Calculated properties

r²SCAN+SOC predicts that monoclinic Ca4PBr5 (space group C2/m, monoclinic) has an effective mass of electrons of 0.57 m_0.

DFT (r2SCAN) gives CrB-type YSi (001) (space group Cmcm, orthorhombic) (17.1 Å film) an E_vac − EF of 3.1 eV.